Computed values

PBEsol on HSE06 geometries gives substitutional P on the N site (P_N) in wurtzite gallium(III) nitride (P6_3mc) (charge +1, spin 1/2, about C1 symmetry, nucleus: Ga with 3 N at 1.91 to 1.93 Å and 1 P at 2.25 Å, 2.25 Å from the atom with the most spin) (remark: the isotropic part lacks core polarization) an isotropic ⁶⁹Ga hyperfine coupling a of -30.1 MHz and an axial ⁶⁹Ga hyperfine coupling b (A∥ = a + 2b) of 7.14 MHz.